DFT results

V<sub>3</sub>CoGaSe<sub>8</sub> (R3m, No. 160), P<sub>Se</sub> defect (next to 1 Ga and 3 V), 1 in 16 by HSE12 → net μ<sub>spin</sub> per cell 9 μB, largest local spin magnetic moment μ<sub>spin</sub> 1.764 μB